First-principles data

tetragonal KLiHI [P4mm], -1.5% (100) biaxial strain
functional: PBE+D3(BJ)
energy relative to the unstrained cell: 1.909 meV/atom
mean in-plane stress, positive in tension: -0.821 GPa